{"compound": "Ce4N2Te2S", "space_group": "#12", "method": "r2SCAN meta-GGA", "local magnetic moment on N [μ_B]": -0.04}
{"compound": "Co2NiPtN", "space_group": "#123", "method": "r2SCAN meta-GGA", "local magnetic moment on Co [μ_B]": 1.77, "local magnetic moment on Ni [μ_B]": 0.54, "local magnetic moment on Pt [μ_B]": 0.30, "local magnetic moment on N [μ_B]": 0.11}
{"compound": "Sc2Hf2Sn2C", "space_group": "#139", "method": "r2SCAN meta-GGA", "local magnetic moment on Sc [μ_B]": 0.04, "local magnetic moment on Hf [μ_B]": 0.04}
{"compound": "UI2Br2", "space_group": "#15", "method": "r²SCAN+rVV10", "local magnetic moment on U [μ_B]": 2.05, "local magnetic moment on I [μ_B]": -0.07, "local magnetic moment on Br [μ_B]": -0.03}
{"compound": "V4FeNi15", "space_group": "#123", "method": "r2SCAN meta-GGA", "local magnetic moment on Fe [μ_B]": 3.29}
{"compound": "CeY2NpO8", "space_group": "#47", "method": "r2SCAN meta-GGA", "local magnetic moment on Np [μ_B]": 1.09}
{"compound": "Ti4WAl3", "space_group": "#123", "method": "r2SCAN meta-GGA", "local magnetic moment on Ti [μ_B]": 0.11}
{"compound": "EuGd(PO4)2", "space_group": "#119", "method": "r2SCAN meta-GGA", "local magnetic moment on Eu [μ_B]": 5.96, "local magnetic moment on Gd [μ_B]": 6.89}